First-principles data

formula, system, theory, remark, result
amorphous Si3N4 functionalized with NH2 (4.3/nm²) and NH (4.3/nm²), "etch step (*N)3Si(NH2) + HF(g) → (*N)2SiF(NH2) + *NH (HF breaking the Si-N back bond), at the Si atom initially coordinated to four N atoms at 1.72, 1.75, 1.77 and 1.77 Å, breaking the 1.77 Å bond, 1.16 nm² supercell", r2SCAN+rVV10, "one patch of a glass that a learned potential made; one site of one small amorphous model; the surface is metastable, as it has a lower form", calculated pre-reaction bandgap of the thin slab with surface states 3.74 eV
clean GaN(11-20) slab, "reaction AlCl3(g) → AlCl2* + Cl* (dissociative adsorption; AlCl2 goes to the N atom and Cl to the Ga atom) at two bonded surface atoms (bare Ga and bare N), slab area 1.14 nm² per cell", HSE06-D3(BJ)//r2SCAN+rVV10, "its k-points omit Γ, so the gap may be too wide", calculated pre-reaction bandgap of the thin slab with surface states included 3.94 eV; vacuum-referenced highest occupied level of the unreacted slab -6.65 eV; pre-reaction slab LUMO (vs. vacuum) -2.70 eV; calculated thin-slab E_g at the TS including surface states 3.59 eV; calculated E_LUMO − E_HOMO of the thin slab with the products on the surface (surface states counted) 3.52 eV
Si(100)-2×1 with the dangling bond of every dimer atom saturated by one H, "etch step (*Si)2(*SiH)SnF + HF(g) + H2O(g) → (*Si)2SnF2 + *SiH2 + H2O(g) (HF breaking the Sn-Si dimer bond, with H2O as the proton's relay; Sn in place of the reacting Si atom), supercell cross-section 1.18 nm²", HSE06-D3(BJ)//r2SCAN+rVV10, "its k-points omit Γ, so the gap may be too wide", "calculated pre-reaction bandgap of the thin slab with surface states 2.04 eV; vacuum-aligned HOMO level of the starting slab -5.84 eV; E_LUMO (slab, before reaction, vs. vacuum) -3.80 eV; calculated E_g of the thin slab at the TS, surface states included 2.05 eV; calculated thin-slab E_gap incl. surface states after reaction and desorption of any volatile product 2.08 eV; slab HOMO energy vs. vacuum after reaction, with any gas-phase product removed -5.97 eV"
α-cristobalite SiO2(101) with 4.9 Si-H per nm², "etch step (*O)3SiH + HF(g) + NH3(g) → (*O)2SiHF + *OH + NH3(g) (HF breaking the Si-O back bond, with NH3 as the proton's relay), supercell cross-section 1.63 nm²", HSE06-D3(BJ)//r2SCAN+rVV10, the saddle covers only a later part of the step, "calculated E_g of the thin slab at the TS, surface states included 6.44 eV"
fluorine-passivated Si0.5Ge0.5(100)-2×1 surface with a single F bonded to every dimer atom, "etch step (*Ge)(*GeF)(*Si)SiF + HF(g) → (*GeF)(*Si)SiF2 + *GeH (HF breaking the Si-Ge back bond), Si site, nearest neighbors before the step: F 1.59 Å, Si 2.35 Å, Ge 2.39 Å, Ge 2.47 Å, bond broken: 2.39 Å, cell area: 1.22 nm²", r2SCAN+rVV10, "its k-points omit Γ, so the gap may be too wide; one random arrangement of the alloy", "calculated pre-reaction bandgap of the thin slab with surface states 1.41 eV; calculated E_g of the thin slab at the TS, surface states included 1.39 eV; calculated thin-slab energy gap with the products still on the surface, taking surface states into account 1.55 eV"
Ge(100)-2×1 with the dangling bond of every dimer atom saturated by one H, "etch step (*Ge)2(*GeH)GeH + H2O(g) → (*Ge)2(*GeH)Ge(OH) + H2(g) (H2O replacing H), supercell cross-section 1.28 nm²", HSE06-D3(BJ)//r2SCAN+rVV10, "its k-points omit Γ, so the gap may be too wide", "calculated pre-reaction bandgap of the thin slab with surface states 1.74 eV; vacuum-aligned HOMO level of the starting slab -5.12 eV; E_LUMO (slab, before reaction, vs. vacuum) -3.38 eV; calculated E_g of the thin slab at the TS, surface states included 1.73 eV; calculated thin-slab E_gap incl. surface states after reaction and desorption of any volatile product 1.75 eV; slab HOMO energy vs. vacuum after reaction, with any gas-phase product removed -5.14 eV"
"hydroxylated monoclinic HfO2(001), with 7.6 bridging OH per nm²", "reaction O-H* + InMe3 → O-InMe2* + CH4 (first ligand exchange), 1.06 nm² cell", HSE06-D3(BJ)//r2SCAN+rVV10, -, "calculated pre-reaction bandgap of the thin slab with surface states included 5.93 eV; vacuum-referenced highest occupied level of the unreacted slab -7.85 eV; pre-reaction slab LUMO (vs. vacuum) -1.92 eV; calculated thin-slab E_g at the TS including surface states 4.72 eV; calculated E_gap (thin slab, incl. surface states, after reaction, any gas product removed) 4.78 eV; slab HOMO energy vs. vacuum after reaction (any gas-phase product removed) -6.62 eV"
4H-SiC(000-1) (rest of the surface covered with H), "reaction H(g) + NH2* → NH* + H2(g) (abstraction by a radical) at a surface C atom, with H bound to one C next to the site, in a cell of 0.98 nm²", HSE06-D3(BJ)//r2SCAN+rVV10, "its k-points omit Γ, so the gap may be too wide", "calculated pre-reaction bandgap of the thin slab with surface states included 3.78 eV; vacuum-referenced highest occupied level of the unreacted slab -4.68 eV; pre-reaction slab LUMO (vs. vacuum) -0.90 eV; calculated E_gap (thin slab, incl. surface states, after reaction, any gas product removed) 2.60 eV; slab HOMO energy vs. vacuum after reaction (any gas-phase product removed) -4.97 eV; E_LUMO of the reacted slab vs. vacuum (any gas-phase product removed) -2.36 eV"
H-covered diamond(111), "neutral Ge atom on C's site, slab area 0.88 nm² per cell", r2SCAN+rVV10, "its k-points omit Γ, so the gap may be too wide", calculated gap of the thin slab with its surface states (with Ge in the top atomic layer) 3.07 eV; calculated gap of the thin slab with its surface states (with Ge in the second atomic layer) 3.11 eV
bare amorphous InGaZnO4, "reaction GaMe3 → GaMe2* + Me* (dissociative adsorption), 1.16 nm² cell", HSE06-D3(BJ)//r2SCAN+rVV10, one patch of a glass that a learned potential made, calculated pre-reaction bandgap of the thin slab with surface states included 2.99 eV; vacuum-referenced highest occupied level of the unreacted slab -8.02 eV; pre-reaction slab LUMO (vs. vacuum) -5.03 eV; calculated E_LUMO − E_HOMO of the thin slab with the products on the surface (surface states counted) 2.34 eV
MgO(100) (clean surface), "etch step Br2(g) → Br (on 1 Mg) + Br (on 1 O) (Br2 breaking its Br-Br bond), supercell cross-section 1.41 nm²", HSE06-D3(BJ)//r2SCAN+rVV10, the product is barely a minimum, "calculated thin-slab energy gap with the products still on the surface, taking surface states into account 1.71 eV"
"fluorinated monoclinic ZrO2(-111), with 18.0 F per nm²", "etch step HBr(g) → Br (on 1 Zr) + H (on 1 O) (HBr splitting its H-Br bond, starting over Zr and O), 1.33 nm² cell", r2SCAN+rVV10, "a surface atom is also pulled from its site; the surface is metastable, as it has a lower form", "calculated thin-slab energy gap with the products still on the surface, taking surface states into account 3.87 eV"
pristine (10-10) facet of hexagonal wurtzite ZnO, "etch step *Zn + *OH + HCl(g) → *Zn-Cl + H2O(g) (HCl turning OH into H2O; once the site has reacted with 1 HCl), supercell cross-section 1.34 nm²", HSE06-D3(BJ)//r2SCAN+rVV10, -, "calculated pre-reaction bandgap of the thin slab with surface states 2.53 eV; vacuum-aligned HOMO level of the starting slab -6.88 eV; E_LUMO (slab, before reaction, vs. vacuum) -4.34 eV; calculated thin-slab E_gap incl. surface states after reaction and desorption of any volatile product 2.55 eV; slab HOMO energy vs. vacuum after reaction, with any gas-phase product removed -7.06 eV; slab LUMO energy vs. vacuum after reaction, with any gas-phase product removed -4.51 eV"
clean InP(110), "reaction As (adatom) + P (top layer) → As (top layer) + P (adatom) (incorporation of an adatom), 1.47 nm² cell", HSE06-D3(BJ)//r2SCAN+rVV10, "its k-points omit Γ, so the gap may be too wide", "calculated gap of the thin slab with its surface states (with As as an adatom) 1.48 eV; highest occupied level of the slab (with As as an adatom, relative to vacuum) -5.64 eV; lowest unoccupied level of the slab (with As as an adatom, relative to vacuum) -4.16 eV; calculated gap of the thin slab with its surface states (with As in the top layer, and the P atom that it displaced as an adatom nearby) 1.39 eV; highest occupied level of the slab (with As in the top layer, and the P atom that it displaced as an adatom nearby, relative to vacuum) -5.62 eV; lowest unoccupied level of the slab (with As in the top layer, and the P atom that it displaced as an adatom nearby, relative to vacuum) -4.23 eV"
(001)-oriented silicon with a chemisorbed hydrogen adlayer (2×1 reconstruction), "neutral N atom on Si's site, slab area 2.36 nm² per cell", HSE06-D3(BJ)//r2SCAN+rVV10, "includes a rearrangement of the surface; its k-points omit Γ, so the gap may be too wide", "calculated gap of the thin slab with its surface states (with N in the fourth atomic layer (between the dimer rows)) 1.35 eV; highest occupied level of the slab (with N in the fourth atomic layer (between the dimer rows), relative to vacuum) -5.11 eV; lowest unoccupied level of the slab (with N in the fourth atomic layer (between the dimer rows), relative to vacuum) -3.76 eV; calculated gap of the thin slab with its surface states (with N in the fourth atomic layer (under a dimer row)) 1.28 eV; highest occupied level of the slab (with N in the fourth atomic layer (under a dimer row), relative to vacuum) -5.00 eV; lowest unoccupied level of the slab (with N in the fourth atomic layer (under a dimer row), relative to vacuum) -3.71 eV"